Simulation summary

formula	space group	system	theory	remark	result
a bilayer of HfSSe (Se-Hf-S from the bottom) on HfS2 in AbC BaC stacking	-	sites lettered from the bottom, anions in capitals, strained to a common lattice	HSE06-D3(BJ) on r2SCAN+rVV10 geometries	not checked against measurements; sensitive to the layer spacing, which this method didn't relax	relative energy ΔE (reference: AbC AcB stacking) 2.13 meV per unit cell
NbSi2	P6222	interstitial Mg	optB86b-vdW on r2SCAN geometries	not checked against measurements; it pushes an atom of Si off its site	heat of solution of Mg from bulk magnesium 4.33 eV
monoclinic zirconium dioxide	-	substitutional Ru impurity at the Zr site, charge 0, spin 1, about C1 symmetry, nucleus: O with 1 Ru at 1.98 Å and 2 Zr at 2.07 to 2.09 Å, 1.98 Å from the atom with the most spin	r2SCAN on HSE06 geometries	in a test radical the isotropic part was over 25% off the all-electron value	isotropic part of the ¹⁷O hyperfine tensor -1.84 MHz; ¹⁷O dipolar hyperfine coupling T (A∥ = a_iso + 2T) -2.98 MHz
amorphous Zr₂Al₂O₇ network	-	reaction Zr-O + H2 → Zr-H + H-O of one molecule with one Zr-O bond, one 2 Å bond screened for low product energy, nearest neighbours 6 O for the attacked Zr and 3 Zr for the leaving O, whose remaining bonds lie 103° and 126° from this one	rev-vdW-DF2 on r2SCAN+rVV10 geometries	the same calculation in r2SCAN+rVV10 missed its lab check on reaction energies; a learned potential made the glass; other bonds change too; the search is unsure in glasses with a metal; the attacked bond doesn't fully break	energy of reaction from the separated gas molecule and glass, negative when energetically favored 0.62 eV
Re(0001) with 5.7 Cl per nm² on its terrace	-	etch step *ReO3 + *Cl → ReO3Cl(g) (the Re is an adatom, and takes Cl from the terrace), 1.05 nm² cell	rev-vdW-DF2//r2SCAN+rVV10	not checked against measurements; its electronic state is in doubt	ΔEr for forming the adsorbed products, before they desorb 0.89 eV; E_des(product) 2.56 eV
gaseous Si(SH)4	-	name: tetrakis(sulfanyl)silane	binary-encounter-Bethe (BEB) theory on G0W0 levels//ωB97X-D3(BJ)	not checked against measurements	energy of the electron-impact ionisation cross-section maximum 60 eV
bare Co(0001)	-	C atom (bonded to 3 H and C) of intact adsorbed butanal, coverage 1.19 per nm²	r2SCAN ΔSCF on r2SCAN+rVV10 geometries	its lab check passed, but had no case like this; the hole is probably overscreened in this small cell; a charge-transfer final state, so the main line may lie higher	BE(C 1s) relative to the Fermi edge with single-line experimental calibration 285.44 eV
clean wurtzite ZnO(101̄0)	-	surface Zn atom (bonded to 3 O, and to S of the adsorbate; 0.1 Å above the adsorbate-free surface's top heavy atom; Zn-O 1.91 to 2.01 Å, Zn-adsorbate S 2.43 Å) beside reacted H2S (split into SH (on Zn) and H (on O)), at a coverage of 0.75/nm²	r2SCAN on r2SCAN+rVV10 geometries	other products may be lower	Bader effective charge of zinc in the ground state 1.21 e; atoms-in-molecules (AIM) charge on Zn with the core vacancy present and its charge counted 1.75 e
the aqueous equilibrium [Ce(C2O4)(H2O)7]⁺ + C2O4²⁻ ⇌ [Ce(C2O4)2(H2O)4]⁻ + 3 H2O	-	ligand, in any protonation state: oxalate	r2SCAN-D4/SMD//B3LYP-D4 with 12 explicit outer waters	the same calculation in ωB97M-V/SMD missed its lab check; the method's mean absolute error on like measurements is 2.9 log units; Ce's f orbital was held fixed, which can move it by several kJ/mol	base-10 logarithm of the binding constant K at 25 °C 3.7
reactant adduct in the vapor-phase ligand-exchange step MoF₅ + SiH₂I₂ → MoF₄I + SiH₂FI	-	2S+1 = 2	PBE0-D3(BJ)//ωB97X-D3(BJ)	not checked against measurements	298 K enthalpy referenced to the isolated reactants -31.1 kJ/mol
H_i near the Al₂SiO₅/GaN(0001) interface	-	depth 1.8 Å in amorphous Al₂SiO₅ from interface 1 (Ga-polar (0001) GaN/a-Al₂SiO₅), q = +1: bonded to 1 O, q = -1: bonded to 1 Si	HSE06 hybrid DFT	one site in one model; its depth differs with its charge	net spin polarization N↑ − N↓ in charge state +1 0.00 Bohr magnetons; length of the shortest bond formed by the H atom, with O, charge state +1 1.038 Å; IAO charge of the H atom, charge state +1 0.37 e
O_i near the a-HfO₂/a-Al₂O₃ interface	-	a-HfO₂ side, 3.1 Å from interface 1, nearest neighbors 2 Hf and 1 O (q = +2), 3 Hf (q = -2)	TASK	one site in one model; a metastable level in HSE06; the glass itself may hold the carrier; includes a wider rearrangement of the stack; the defect moves or rebonds away from this site; not converged with the cell's size; the same calculation in HSE06 missed its lab check	ε(0/-1) − E_VBM, a-HfO₂ 0.82 eV; ε(-1/-2) − E_VBM, a-HfO₂ 0.17 eV
amorphous Si₃N₄ with surface NH₂ (4.3 nm⁻²) and NH (4.3 nm⁻²)	-	band of the antisymmetric N-H stretch of NH2 bonded to Si (the lower in wavenumber of 2 such; one mode per cell) at the reacting site before the step N-H* + Hf(NMe2)4 → N-Hf(NMe2)3* + HNMe2, supercell cross-section 1.2 nm²	DFT (PBEsol)	such values missed their lab check in r2SCAN+rVV10; one small patch, and a learned potential made the glass	harmonic frequency 3495 cm-1
monoclinic HfO2	P21/c	Sn on Hf's site next to interstitial Cu, charge +2, spin 1/2, about C1 symmetry, nucleus: Sn with 7 O at 2.03 to 2.37 Å and 1 Cu at 2.53 Å, part of the defect, 2.53 Å from the atom with the most spin	HSE06 hybrid DFT	the isotropic part lacks core polarization	A(¹¹⁹Sn) principal value (smallest in magnitude) 26.4 MHz; intermediate-magnitude principal component of the tin-119 hyperfine interaction 28.8 MHz; principal ¹¹⁹Sn hyperfine coupling constant of largest magnitude 31.2 MHz
a shorted capacitor of wurtzite Al0.67Sc0.33N (0001) between Mo(110) electrodes	-	8 cation planes thick, ordered alloy with zigzag chains of the rarer cation, bcc Mo strained to fit the film, single domain, with Si in place of all the outermost cations at its top interface, polarized away from the top interface, planes counted from the interface that the polarization points away from	r2SCAN+rVV10	not checked against measurements; an interface reacted	average atoms-in-molecules (AIM) charge per cation in cation layer 1 2.37 e; average atoms-in-molecules (AIM) charge per cation in cation layer 2 2.22 e; average atoms-in-molecules (AIM) charge per cation in cation layer 3 2.23 e; average atoms-in-molecules (AIM) charge per cation in cation layer 4 2.22 e; average atoms-in-molecules (AIM) charge per cation in cation layer 5 2.22 e; average atoms-in-molecules (AIM) charge per cation in cation layer 6 2.22 e
one scandium atom incorporated on the titanium sublattice of TiSi at 0.8 Å below the Si/Ti-terminated (210) face	-	lattice constants b < c < a	BEEF-vdW on rescaled rev-vdW-DF2 geometries	the same calculation in rev-vdW-DF2 missed its lab check on pure metals	ΔE_sub (Sc from Sc(s), Ti to Ti(s)) 0.00 eV; solute segregation energy (zero at the corresponding site 5.1 Å deep, negative where this site is more stable) -0.23 eV